{"compound": "normal In-O bond in the near-interface region of Al2O3 on cation-terminated In0.5Ga0.5As(001)", "system": "0.5 Å into the amorphous Al2O3 from interface 1, the upper cation-terminated (001) face of In0.5Ga0.5As against Al2O3, total charge 0, reaction: among the atoms of In-O + H2, a step that breaks As-In, As-In, Ga-O, In-O and H-H and forms In-O, In-O, Ga-H and O-H", "method": "HSE06", "remark": "one path at one site in one model; a more direct path may be much lower; not checked against measurements", "saddle-point energy relative to the neutral site and H2 at infinite separation [eV]": 1.13}